Calculated properties

Within SevenNet-0 (machine-learned potential), Ni2Pd5 (space group #139) is found to have a lowest optical phonon at the zone centre (negative if imaginary) of 66.35 cm⁻¹.
Within PBEsol, a (100) thin film of Ni2Hf2Mg (thickness ≈ 7 Å, indices referred to the ordered cell, Zr substituted for the outermost Hf) is found to have a work function of 3.81 eV.
Within PBEsol, PbFCl-type NdSeF(100) (film thickness 8.0 Å) is found to have a largest spin moment on one atom of 3.010 μB.
Within HSE06, CdK2Cl4 (space group #12) is found to have a theoretical smallest direct gap of 5.333 eV.